According to r²SCAN+rVV10, tetragonal In15Bi4Sb (P4/mmm) has a states at Fermi level with spin-orbit coupling of 0.47 per eV per atom.
According to r²SCAN, tetragonal YbRh2Ge2 (I4/mmm) has a plasma frequency of 3.77 eV, a rms Fermi velocity of 4.47 ×10⁵ m/s, a resistivity times mean free path of 15.9 ×10⁻¹⁶ Ω m², a lowest plasma frequency of 3.38 eV, a highest plasma frequency of 4.46 eV and a resistivity times mean free path along best axis of 11.6 ×10⁻¹⁶ Ω m².